When Ca₂NSbSr (P4/mmm, tetragonal) is calculated with r2SCAN, the average phonon frequency of the Sr atoms is 127 cm⁻¹, the average phonon frequency of the Ca atoms is 167 cm⁻¹, the average phonon frequency of the Sb atoms is 91 cm⁻¹ and the average phonon frequency of the N atoms is 358 cm⁻¹.
We ran r²SCAN+rVV10 on rock-salt PbSe (Fm-3m) and found that its average phonon frequency of the Pb atoms is 58 cm⁻¹ and its average phonon frequency of the Se atoms is 107 cm⁻¹.
We ran r²SCAN+rVV10 on GaSe₂ (P1, triclinic) and found that its average phonon frequency of the Ga atoms is 172 cm⁻¹ and its average phonon frequency of the Se atoms is 144 cm⁻¹.
When Cd₄SSe₂Te (I4̄2m, tetragonal) is calculated with r²SCAN+rVV10, the average phonon frequency of the Cd atoms is 98 cm⁻¹, the average phonon frequency of the Te atoms is 111 cm⁻¹, the average phonon frequency of the Se atoms is 147 cm⁻¹ and the average phonon frequency of the S atoms is 245 cm⁻¹.
We ran r2SCAN on IO₆PbRb (P6₃22, hexagonal) and found that its average phonon frequency of the Rb atoms is 78 cm⁻¹, its average phonon frequency of the Pb atoms is 130 cm⁻¹, its average phonon frequency of the I atoms is 255 cm⁻¹ and its average phonon frequency of the O atoms is 433 cm⁻¹.
We ran r2SCAN on In₃Mg₂MnS₈ (C2/m, monoclinic) and found that its average phonon wavenumber is 208 cm⁻¹, its θD (from mean phonon frequency) is 400 K, its largest phonon band gap is 10 cm⁻¹, its zero-point energy (ZPE) is 38.7 meV/atom and its constant-volume specific heat capacity at 298 K is 0.450 J/(g K).
When Ni2Ga3 (P-3m1) is calculated with r2SCAN, the average phonon frequency of the Ni atoms is 193 cm⁻¹ and the average phonon frequency of the Ga atoms is 166 cm⁻¹.
We ran r2SCAN on CsZnH3 (P21/c) and found that its average phonon frequency of the Cs atoms is 50 cm⁻¹, its average phonon frequency of the Zn atoms is 121 cm⁻¹ and its average phonon frequency of the H atoms is 926 cm⁻¹.
We ran r²SCAN+rVV10 on Ag₂SeSnTe₂ (Cmc2₁, orthorhombic) and found that its average phonon frequency of the Ag atoms is 76 cm⁻¹, its average phonon frequency of the Sn atoms is 127 cm⁻¹, its average phonon frequency of the Te atoms is 105 cm⁻¹ and its average phonon frequency of the Se atoms is 135 cm⁻¹.
We ran r2SCAN on BiFO₂Sn (P2₁/m, monoclinic) and found that its average phonon frequency of the Bi atoms is 101 cm⁻¹, its average phonon frequency of the Sn atoms is 136 cm⁻¹, its average phonon frequency of the O atoms is 387 cm⁻¹ and its average phonon frequency of the F atoms is 228 cm⁻¹.
We ran r2SCAN on CuAu-ordered CuInS₂ (P4̄m2, tetragonal) and found that its average phonon frequency of the Cu atoms is 108 cm⁻¹, its average phonon frequency of the In atoms is 124 cm⁻¹ and its average phonon frequency of the S atoms is 263 cm⁻¹.
When BaBi6O4(PO4)4 (P-1) is calculated with r2SCAN, the average phonon frequency of the Ba atoms is 114 cm⁻¹, the average phonon frequency of the Bi atoms is 100 cm⁻¹, the average phonon frequency of the P atoms is 627 cm⁻¹ and the average phonon frequency of the O atoms is 456 cm⁻¹.
We ran r²SCAN+rVV10 on Cs3Mg2Cl7 (I4/mmm) and found that its average phonon frequency of the Cs atoms is 63 cm⁻¹, its average phonon frequency of the Mg atoms is 225 cm⁻¹ and its average phonon frequency of the Cl atoms is 149 cm⁻¹.
When Cs2HPO4·2H2O (P21/c) is calculated with r2SCAN, the average phonon frequency of the Cs atoms is 59 cm⁻¹, the average phonon frequency of the H atoms is 1681 cm⁻¹, the average phonon frequency of the P atoms is 617 cm⁻¹ and the average phonon frequency of the O atoms is 424 cm⁻¹.
When BeSe₂Zn (Pna2₁, orthorhombic) is calculated with r2SCAN, the average phonon frequency of the Zn atoms is 151 cm⁻¹, the average phonon frequency of the Be atoms is 458 cm⁻¹ and the average phonon frequency of the Se atoms is 166 cm⁻¹.
When CoPt2O6 (P-31m) is calculated with r²SCAN+U, the average phonon wavenumber is 385 cm⁻¹, the θD (from mean phonon frequency) is 738 K, the largest phonon band gap is 102 cm⁻¹, the zero-point energy (ZPE) is 71.5 meV/atom and the constant-volume specific heat capacity at 298 K is 0.303 J/(g K).
When CaAg2ZnF8 (P-1) is calculated with r2SCAN, the average phonon frequency of the Ag atoms is 150 cm⁻¹, the average phonon frequency of the Ca atoms is 220 cm⁻¹, the average phonon frequency of the Zn atoms is 184 cm⁻¹ and the average phonon frequency of the F atoms is 257 cm⁻¹.
We ran r2SCAN on CrEuO₆Te (P3̄1c, trigonal) and found that its average phonon frequency of the Eu atoms is 114 cm⁻¹, its average phonon frequency of the Cr atoms is 321 cm⁻¹, its average phonon frequency of the Te atoms is 248 cm⁻¹ and its average phonon frequency of the O atoms is 447 cm⁻¹.
We ran r2SCAN on Cu₃S₃TeV (R3m, rhombohedral) and found that its average phonon frequency of the Cu atoms is 142 cm⁻¹, its average phonon frequency of the V atoms is 307 cm⁻¹, its average phonon frequency of the Te atoms is 122 cm⁻¹ and its average phonon frequency of the S atoms is 282 cm⁻¹.
When ILiO₃ (P6₃, hexagonal) is calculated with r2SCAN, the average phonon frequency of the Li atoms is 336 cm⁻¹, the average phonon frequency of the I atoms is 195 cm⁻¹ and the average phonon frequency of the O atoms is 409 cm⁻¹.
We ran r2SCAN on Ag₂AlF₅ (Immm, orthorhombic) and found that its average phonon frequency of the Ag atoms is 89 cm⁻¹, its average phonon frequency of the Al atoms is 449 cm⁻¹ and its average phonon frequency of the F atoms is 305 cm⁻¹.
When CrF₆NaSr (P2₁/c, monoclinic) is calculated with r²SCAN+U, the average phonon frequency of the Na atoms is 173 cm⁻¹, the average phonon frequency of the Sr atoms is 137 cm⁻¹, the average phonon frequency of the Cr atoms is 349 cm⁻¹ and the average phonon frequency of the F atoms is 287 cm⁻¹.
When PbSb2O6-type CaO₆Sb₂ (P3̄1m, trigonal) is calculated with r2SCAN, the average phonon frequency of the Ca atoms is 200 cm⁻¹, the average phonon frequency of the Sb atoms is 241 cm⁻¹ and the average phonon frequency of the O atoms is 471 cm⁻¹.
We ran r²SCAN+U on CoO₄P (Pna2₁, orthorhombic) and found that its average phonon frequency of the Co atoms is 246 cm⁻¹, its average phonon frequency of the P atoms is 615 cm⁻¹ and its average phonon frequency of the O atoms is 499 cm⁻¹.